* fcc Rh Σ3(111)[11̄0] symmetrical tilt grain boundary with Mg solute, one impurity atom per 0.75 nm²: DFT-r2SCAN (remark: not checked against measurements; the host has moments that may be an artifact) segregation energy to the free surface, referenced to a substitutional solute in bulk Rh, most favourable site on either fracture surface (negative favours segregation) -0.65 eV
* amorphous Al3V, melt-quenched, begun with parallel moments, atoms at rest: PBEsol + Kubo-Greenwood (remark: this method missed its lab check on glasses; a learned potential made the glass) single-channel residual resistivity for spin along the starting moments 330 uOhm cm, spin-resolved residual resistivity, spin antiparallel to the initial moments 330 uOhm cm
* β-ZrF₄(1̄11) surface, ligand transfer F* + TiCl4 → Cl* + TiFCl3, which hands Cl to a top Zr atom (originally bonded to 6 F), lateral cell area of 1.80 nm²: RPBE//r²SCAN+rVV10 (remark: r2SCAN+rVV10 missed its lab check on barriers; a higher saddle may lie on the way) Ea from the adsorbed state 0.09 eV, TS energy relative to separated reactants 0.61 eV, backward barrier from the adsorbed product state -0.46 eV, maximum energy climb along the path through desorption, from any state to a later one 1.06 eV
* cubic BAs in F-43m, Ni on B's site, charge +1: PBEsol (partly with r²SCAN force constants) + T-matrix (remark: not checked against measurements; rough, as its electronic state depends on the k-points; the force constants are rough; sensitive to a small gap between the defect's levels) lowest phonon scattering resonance frequency (sharp or broad) from phase-shift analysis 2.6 THz
* NH₂ adsorbed on a hydroxylated MgO(111) surface with a bridging OH density of 13.1 nm⁻², molecularly adsorbed at 1.09 per nm²: RPBE-D3//r²SCAN+rVV10 (remark: not checked against measurements) E_ads (negative for stable adsorption) -0.35 eV
* Ru in Fm3̄m, (001)[100] shear loading, all other σij = 0: DFT-r2SCAN (remark: past the first instability in r2SCAN) normal strain εn across the shear plane at γ = 7% 0.8 %, normal strain εn across the shear plane at γ = 10.5% 1.8 %, normal strain εn across the shear plane at γ = 14% 3.0 %, normal strain εn across the shear plane at γ = 17.5% 4.4 %, normal strain εn across the shear plane at γ = 21% 6.1 %, normal strain εn across the shear plane at γ = 21.9% 6.6 %
* Si dangling bond back-bonded to two Si and one O near the Al₂O₃/Si(001) interface, 0.6 Å into the Si from interface 1, the upper (001) face of Si against Al2O3, total charge +1, reaction: Si-H → bare Si + H in a nearby bond: HISS (remark: one path at one site in one model; the same calculation in HSE06 missed its lab check) reverse activation energy 0.84 eV
* the reactant complex of the gas-phase ligand exchange MoBr4 + SiH(CH3)3 → MoHBr3 + SiBr(CH3)3, triplet: r²SCAN-D4//ωB97X-D3(BJ) (remark: not checked against measurements) 298 K enthalpy referenced to the isolated reactants -35.2 kJ mol⁻¹
* 2H-WSe2 (P63/mmc) with O on 6.25% of the Se sites (2.0×10²¹ cm⁻³), bulk layered crystal, periodic array of neutral dopants, at the undoped r2SCAN+rVV10 lattice, site symmetry 3m: r²SCAN+rVV10 (remark: not checked against measurements) average distance from O to its nearest neighbors 2.094 angstrom, O off-center displacement 0.59 angstrom, average nearest-neighbor distance of the replaced atom in the undoped crystal 2.533 angstrom
* reaction ScCp2Cl* + SiH3* → ScCp2* + SiH3Cl* on Sc/Si-terminated ScSi(010) (axes c < a < b): harmonic transition-state theory on RPBE//rev-vdW-DF2 log10 of the forward reaction rate per site in s⁻¹ at unit coverages and 200 °C -5.4, log10 of the forward reaction rate per site in s⁻¹ at unit coverages and 300 °C -2.5, log10 of the forward reaction rate per site in s⁻¹ at unit coverages and 400 °C -0.4, 300 °C reverse rate constant per site at unit coverages, log10(k/s⁻¹) 9.7
* non-crystalline In–Ga–Zn oxide with [In]:[Ga]:[Zn] = 2:3:1, In atom (bonded to 4 O at 2.06 to 2.14 Å), defect-free, melt-quenched sample 7: r²SCAN with semicore states (remark: such values missed their lab check, which had only other elements; a learned potential made the glass) ¹¹⁵In NQCC (C_Q) -190 MHz
* amorphous In-Ga mixed oxide with a molar In-to-Ga ratio of 1:5, O atom (neighbours Ga at 1.89 Å (which has 4 O), Ga at 1.89 Å (4 O), Ga at 1.91 Å (5 O)), pristine structure from quench run 1, 1 eV line broadening, absolute energy scale set by the measured peak of ZnO: LAK with a full core hole on r²SCAN geometries (remark: not checked against measurements; a learned potential made the glass) O K-edge absorption intensity at the top of peak 1 of 4 (as a cross section) 1.25 Mb, maximum cross-section σ_max of O K-edge absorption peak 2 of 4 0.96 Mb, peak absorption cross section σ_peak at the oxygen K edge (3rd peak out of 4) 0.87 Mb, maximum cross-section of the 4th of 4 peaks in the O K-edge absorption spectrum 0.38 Mb
* Ti(CH3CH(CH3)O)2 adsorbed on Si/Ti-terminated C54-TiSi2(131) (axes a < b < c): r²SCAN+rVV10//rev-vdW-DF2 (remark: the same calculation in rev-vdW-DF2 missed its lab check) E_f (vs. Ti(s), CH₄(g), H₂O(g), H₂(g)) -0.81 eV
* Pt₂Si in I4/mmm, (011)[100] shear loading, all other σij = 0: RPBE (remark: the same calculation in r2SCAN missed its lab check; the crystal gives way abruptly) ideal shear strength (first maximum of the true stress) 7.28 GPa
* O-covered Ag(100) at a coverage of 24.1 O atoms/nm², starting from the clean surface, lateral cell area of 1.33 nm²: r²SCAN+rVV10 (remark: a rebuilt layer, which a real surface needn't reach; from a provisional projection; the slab may be too thin) avg. ICOHP(Ag–Ag) of intact backbonds before modification (lifted surface Ag bound to 2 added O) -0.64 eV, mean ICOHP of the surviving back bonds to silver after modification, for a lifted surface silver atom bonded to 2 of the added oxygen atoms -0.31 eV
* near-interface O vacancy with incorporated Cl in the Si₄O₅N₂/Si(001) stack, 0.3 Å from interface 1 on the amorphous Si₄O₅N₂ side: HISS (remark: one site in one model; its depth differs with its charge; the same calculation in HSE06 missed its lab check) trap energy ET − EV for the +1/0 transition, referenced to the Si valence band 0.68 eV
* pseudomorphic Al₀.₂₅Ga₀.₇₅N layer on a GaN(0001) substrate, Ga atom (bonded to 1 H at 1.82 Å and 4 N at 1.97 to 2.03 Å; bonded to the added H; 1.6 Å into the GaN from the interface at the N face (000-1) of GaN) at interstitial H (charge -1; 2.3 Å into the GaN from the interface at the N face (000-1) of GaN) in a stack: r²SCAN ΔSCF on HSE06 geometries (remark: atoms' shifts narrowly missed their lab check; one small model of the interface; the alloy is an ordered stand-in) Ga 2p XPS peak shift towards higher binding energy from the mean peak position inside defect-free GaN -0.73 eV
* amorphous SiBCN (hydrogen content 8 at.%, cell composition Si₂₈B₂₄N₅₄C₈H₁₀), reaction B-N + CH3OH → B-OCH3 + H-N of one molecule with one B-N bond, scission of a representative 1.51 Å B–N bond, attacked B attached to 2 N and 1 C, leaving-group N to 1 B and 2 Si at 124° and 140° relative to the scissile bond: r²SCAN+rVV10 (remark: the glass is a bond-switching model; this glass's gap and easiest reactions may be those of defects) theoretical Γ-point band gap of the cell before the molecule is introduced 2.25 eV, theoretical Eg(Γ) of the cell in the reactant complex 2.25 eV
* melt-quenched amorphous InGaZnO₄ (quench rate 270 K/ps), Zn atom (neighbours O at 1.94, 2.07 and 2.08 Å; nearest metal In at 2.82 Å; 1.66 Å from the defect) with the most spin in its sphere at an O vacancy with one H 3.0 Å away (charge 0; as H on metal; the missing O was bonded to 1 In, 1 Ga and 1 Zn; the metals nearest to the vacant site are Zn at 1.7 Å, In at 2.1 Å, Ga at 2.5 Å, Zn at 3.2 Å and Zn at 3.5 Å): DFT-r2SCAN (remark: a learned potential made the glass; this form is never the stable one in HSE06) s-orbital spin population in the atom's PAW sphere 0.088 electrons, p-projected spin density integrated over the atomic PAW sphere 0.060 electrons, l = 2 spin population in the atom's PAW augmentation sphere 0.000 electrons
* α-Al₂O₃ in R3̄c, C–La complex (C(O)–La(Al)), charge +1, spin 1/2, about C1 symmetry, nucleus: Al with 5 O at 1.83 to 1.98 Å and 1 C at 2.26 Å, 2.26 Å from the atom with the most spin: r²SCAN on HSE06 geometries (remark: this charge is never the stable one; the isotropic part lacks core polarization) ²⁷Al isotropic hyperfine coupling constant 68.0 MHz, b(²⁷Al) = (A∥ − A_iso)/2 7.89 MHz
* free-standing rutile (P42/mnm) SnO₂(110) slab with 6 cation layers, 2-by-1 cell, both faces clean: one-shot HSE06 on r²SCAN+rVV10 orbitals and geometries (remark: not checked against measurements; the k-mesh can miss a band edge) average bulk-based EA of the two surfaces 6.28 eV
* wurtzite AlN, Os at the Al position (Os(Al)), charge +2, spin 1/2, about Cs symmetry, nucleus: Al with 4 N at 1.85 to 1.98 Å, 2.99 Å from the atom with the most spin, mean of 2 alike: DD-PBE0 on HSE06 geometries (remark: the isotropic part lacks core polarization) ²⁷Al isotropic hyperfine coupling constant 21.0 MHz, b(²⁷Al) = (A∥ − A_iso)/2 2.52 MHz
* amorphous Ga-Zn oxide (Ga:Zn = 5:1), O atom (bonded to 2 Ga and 1 Zn; 3.24 Å from the defect) at interstitial H (charge -1; as H on metal; nearest metals Ga at 1.5 Å, Ga at 2.7 Å, Ga at 2.8 Å, Ga at 3.2 Å and Zn at 3.4 Å): DFT-r2SCAN (remark: such values missed their lab check; a learned potential made the glass; usually not the lowest form at this charge) C_Q (e²qQ/h) of ¹⁷O 5.01 MHz, EFG tensor asymmetry 0.67
* a-La₂Si₂O₇, reaction La-O + H2S → La-SH + H-O of one molecule with one La-O bond, one 2.64 Å bond screened for low saddle-point and product energies, nearest neighbours 9 O for the attacked La and 3 La for the leaving O, whose remaining bonds lie 95° and 138° from this one: r²SCAN+rVV10 (remark: not checked against measurements; a learned potential made the glass; other bonds change too; the search is unsure in glasses with a metal) insertion energy of the intact molecule from the gas phase to a site beside the bond in the empty glass -0.66 eV